{"compound": "SiHI* → SiH* + I* on Co/Si-terminated CoSi(100)", "method": "harmonic transition-state theory on RPBE//rev-vdW-DF2", "lg(k_rev/s⁻¹) at 300 °C, site-normalised, unit coverages": 11.1}
{"compound": "distorted form of the adsorbate-free c-TaN(100) surface", "system": "surface Ta atom (bonded to H and 4 N, and to Si of the adsorbate; 0.5 Å below the adsorbate-free surface's top heavy atom; one of 2 alike) beside reacted trisilylamine (split into SiH2 (on N and Ta), 3 × H (on Ta) and H4NSi2 (on N and Ta)), surface coverage 0.65 nm⁻²", "method": "PBEsol ΔSCF on r2SCAN+rVV10 geometries", "remark": "its lab check passed, but had no case like this; the thin slab distorts; the surface is metastable, as it has a lower form; the slab is probably too thin, so it may be 0.4 eV off; its calibration, in a metal, may not carry over; other products may be lower", "binding energy Eb of the tantalum 4f7/2 level with respect to the Fermi energy after calibration to one experimental line [eV]": 23.06}
{"compound": "wurtzite BeO", "space_group": "P63mc", "system": "Si on O's site", "method": "r2SCAN meta-GGA", "remark": "the spin is unsure", "number of unpaired spins in charge state +6": 0.0, "number of unpaired spins in charge state +4": 0.0, "number of unpaired spins in charge state +2": 0.0, "number of unpaired spins in charge state +1": 3, "number of unpaired spins in charge state 0": 2, "number of unpaired spins in charge state -1": 1}
{"compound": "CH3C(O)CHC(CH2)O(ads) → CH2C(O)CHC(CH2)O(ads) + H(ads) on Si-terminated PtSi(011) (axes b < a < c)", "method": "harmonic transition-state theory on optB88-vdW//rev-vdW-DF2", "remark": "the same calculation in rev-vdW-DF2 missed its lab check on barriers; the barrier may be too low, as DFT didn't follow the whole path", "log10 of the forward rate constant in s⁻¹ at 200 °C": 6.1, "log10 of the forward rate constant in s⁻¹ at 300 °C": 7.2, "log10 of the forward rate constant in s⁻¹ at 400 °C": 7.9, "lg(k_rev/s⁻¹) at 300 °C, site-normalised, unit coverages": 4.6}
{"compound": "(0001)-oriented β-Si3N4 with surface concentrations of 6.0 × 10¹⁴ NH2/cm² and 6.0 × 10¹⁴ NH/cm²", "system": "surface N atom (bonded to 2 H and Si, and to Hf of the adsorbate; 0.2 Å above the adsorbate-free surface's top heavy atom) beside the adsorbed product of the step N-H* + Hf(NEt2)4 → N-Hf(NEt2)3* + HNEt2, surface coverage 0.67 nm⁻²", "method": "r2SCAN+rVV10", "remark": "the product may have lower forms", "shortest N–H bond length [Å]": 1.01, "longest N–H bond [Å]": 1.02, "bond distance R(N–Si) [Å]": 1.76, "substrate–adsorbate bond distance d(N–Hf) [Å]": 2.73}
{"compound": "Rh", "space_group": "Fm-3m", "system": "randomly placed interstitial O atoms, 12.0 per 100 lattice sites", "method": "r2SCAN on PBEsol geometries", "g(EF), electronic density of states per atom at the Fermi level [states/(eV atom)]": 1.2}
{"compound": "CH3N(CH)CH3 on the Al-terminated (110) surface of Al3Ti", "method": "optB88-vdW//rev-vdW-DF2", "remark": "the same calculation in rev-vdW-DF2 missed its lab check", "formation energy w.r.t. CH4(g) + NH3(g) + H2(g) [eV]": 2.72}
{"compound": "one added water molecule (whole or as two hydroxyls) in amorphous In-Ga-Zn oxide (In:Ga:Zn = 1:4:1)", "system": "at a site beside a void where it rests at charge 0 as a whole molecule, with O bonded to In at 2.31 Å", "method": "HISS", "remark": "a learned potential made the glass; not checked against measurements, and a related check on crystals missed; one site in one model", "E(2 OH) − E(intact molecule) [eV]": 0.14}
{"compound": "amorphous In-Ga-Zn oxide (In:Ga:Zn = 3:2:1)", "system": "O atom (bonded to 3 In and 1 Ga; 2.66 Å from the defect) at an O vacancy (charge 0; the missing O was bonded to 2 In and 2 Ga; nearest metals In at 2.1 Å, In at 2.1 Å, Ga at 2.1 Å, Ga at 2.4 Å and In at 3.5 Å)", "method": "HSE06 on r2SCAN geometries", "remark": "such values missed their lab check; a learned potential made the glass; the sign means little, as η is near 1", "C_Q(¹⁷O) [MHz]": -2.33}
{"compound": "gaseous ZrI4⁺", "system": "doublet, cation of: zirconium tetraiodide", "method": "ωB97X-D3(BJ)", "shortest center-to-ligand Zr-I distance [Å]": 2.591, "maximum centre-to-ligand Zr–I distance [Å]": 2.702, "minimum I-Zr-I angle [°]": 73, "max. bond angle I-Zr-I [°]": 116}
{"compound": "gaseous SnCl4(NHMe2)", "system": "name: tetrachloro(dimethylamine)tin", "method": "r2SCAN-D4//ωB97X-D3(BJ)", "remark": "not checked against measurements", "ionization energy without geometry relaxation [eV]": 9.99, "adiabatic ionization energy (cation is a weakly bound complex of fragments) [eV]": 8.39, "EA_v [eV]": 0.87, "electron affinity E(optimized neutral) − E(optimized anion) [eV]": 2.22, "vertical detachment energy (VDE) of the anion [eV]": 3.05}
{"compound": "3-hexyne adsorbed on α-cristobalite SiO2(101) with 2.4 OSiMe3 and 2.4 OH per nm²", "system": "coverage 0.61 per nm², reacted: C7H13 (with CH3 from the surface, on Si)", "method": "r2SCAN+rVV10", "remark": "not checked against measurements; one of several forms of this termination; other products may be lower", "E_ads for reactive adsorption from the gas phase (negative if exothermic) [eV]": -1.62}
{"compound": "hydroxylated monoclinic HfO2(-111) surface (2.3 terminal OH/nm², 2.3 bridging OH/nm²)", "system": "C atom (in C4H13HfN2; bonded to 3 H and N; one of 4 alike) of the adsorbed product of the step O-Hf(NMe2)3* → O-HfH(NMe2)2* + MeN=CH2 (earlier: Hf(NMe2)4 binds at O-H and loses NMe2 as HNMe2), surface coverage 0.76 nm⁻²", "method": "r2SCAN on r2SCAN+rVV10 geometries", "remark": "the product may have lower forms", "Bader charge on C in the ground state [e]": 0.38, "net Bader charge of the core-ionized carbon atom, core-hole charge included [e]": -0.76, "change in adsorbate Bader electron population from the ground state to the core-hole state (overestimates electron transfer)": 0.16, "highest minus lowest initial-state C 1s core-level shift (CLS) among like atoms [eV]": 0.14}
{"compound": "reaction Ru(C2H5)Cp(CO)2* → Ru(cyclo[CCHCHCHCH])(C2H5)(CO)2* + H* on Ru(0001) precovered with 1.3 (Cp) per nm²", "system": "supercell area of 1.59 nm²", "method": "harmonic transition-state theory on rev-vdW-DF2", "remark": "this method missed its lab check on clean surfaces' barriers; may be too fast, as any rise to the separated fragments isn't counted", "log10 of the forward rate constant in s⁻¹ at 200 °C": 12.1, "log10 of the forward rate constant in s⁻¹ at 300 °C": 12.0, "log10 of the forward rate constant in s⁻¹ at 400 °C": 12.0, "base-10 logarithm of the reaction probability per incident gas molecule at 300 °C, if not blocked by the layer": 0.0}
{"compound": "bare Ir(111)", "system": "reaction MoOCl4 → MoOCl3* + Cl*, 1.02 nm² cell", "method": "rev-vdW-DF2//r2SCAN+rVV10", "remark": "r2SCAN+rVV10 missed its lab check on barriers; a lower, reacted state exists; other bonds change too; the adsorbed molecule has a nearly broken bond", "ΔE‡ (from the adsorbed state) [eV]": 0.18}
{"compound": "2×1 reconstruction of the Si0.5Ge0.5 (100) surface terminated with one chlorine per dimerized atom", "system": "BCl3 adsorbed, supercell area 1.22 nm², p_gas = 10 Pa", "method": "transition-state theory on optB88-vdW//r2SCAN+rVV10", "remark": "not checked against measurements; one random arrangement of the alloy", "log10 of the equilibrium fractional coverage of the molecular (non-dissociated) precursor state at 250 °C, ignoring its reactions": -8.7}
{"compound": "otherwise clean AlN(11-20)", "system": "reaction OH* → O* + H* (decomposition of an adsorbed fragment; the group's H moves to a surface N atom that is three or more bonds from its site, and its O atom bonds to a surface Al atom that is two bonds from its site) at two bonded surface atoms (Al-OH and N-H), cell area 1.07 nm²", "method": "HSE06-D3(BJ)//r2SCAN+rVV10", "remark": "not checked against measurements", "reaction energy [eV]": 1.25}
{"compound": "the gas-phase reaction Mo(NtBu)2(NMe2)2 + NH3 → Mo(NtBu)2(NH2)(NMe2) + HNMe2", "method": "ωB97M-V//PBE0-D3(BJ)", "remark": "not checked against measurements", "reaction enthalpy ΔHr at T = 298 K [kJ mol⁻¹]": 12.2, "Gibbs free energy change of the reaction at 298 K and 1 bar [kJ mol⁻¹]": 3, "Gibbs free energy change of the reaction at 500 K and 1 bar [kJ mol⁻¹]": -5, "Gibbs free energy change of the reaction at 700 K and 1 bar [kJ mol⁻¹]": -13}
{"compound": "Pb2ZrTiO6", "space_group": "R3m", "system": "Al on Pb's site, on the 3a site with 9 O neighbours at a mean 2.77 Å, with the pure elements as reservoirs", "method": "r2SCAN with HSE06 band edges", "remark": "not checked against measurements", "energy of defect formation with the Fermi level at the gap centre [eV]": -2.28, "energetically most favorable charge state, Fermi level halfway between VBM and CBM [e]": 1}
{"compound": "gaseous Al(OAc)3", "system": "name: tris(acetato)aluminium", "method": "PBE0-D3(BJ)//ωB97X-D3(BJ)", "remark": "not checked against measurements", "ionization energy without geometry relaxation [eV]": 10.55, "adiabatic ionization potential with rearrangement of the cation [eV]": 9.44}
{"compound": "nitrogen incorporated in place of oxygen in an amorphous oxide of In, Ga and Zn in the atomic ratio 3:1:2", "system": "original local environment of the O site: 1 Ga at 1.85 Å, 2 Zn at 2.02 and 2.05 Å, 1 In at 2.11 Å", "method": "r2SCAN meta-GGA", "remark": "a learned potential made the glass; not checked against measurements, and a related check on crystals missed; a single hole may be bound too weakly; one site in one model; includes a lasting rearrangement of the glass", "effective electron–electron correlation energy U [eV]": -0.24}
{"compound": "monoclinic (P21/c) ZrO2 with uncompensated vacancies on 4.69% of the O sites", "system": "stress-free, Zr32O61 cell", "method": "DFT-LDA", "remark": "not checked against measurements", "energy difference from the polar Pca2_1 phase, E − E(Pca2_1) [meV per formula unit]": -28.0}
{"compound": "amorphous indium gallium zinc oxide with an atomic ratio of In:Ga:Zn = 2:1:1", "system": "O atom (bonded to 1 In, 1 Ga and 2 Zn; 3.95 Å from the defect) at interstitial H (charge +1; as a hydroxyl; nearest metals Zn at 2.6 Å, In at 2.6 Å, In at 2.6 Å, Zn at 3.0 Å and Ga at 3.0 Å)", "method": "r2SCAN meta-GGA", "remark": "such values missed their lab check; a learned potential made the glass", "C_Q(¹⁷O) [MHz]": -1.78, "quadrupole asymmetry parameter η": 0.53}
{"compound": "tetragonal (P42/nmc) Hf0.5Zr0.5O2 with Ga on 12.5% of the cation sites and compensating vacancies on 3.12% of the O sites", "system": "stress-free, one quasi-random Hf14Zr14Ga4O62 cell", "method": "r2SCAN+rVV10", "remark": "the tetragonal cell is distorted, and is tetragonal only on average", "effective coordination number (ECN) of O": 3.2, "mean bond length of oxygen atoms [Å]": 2.106}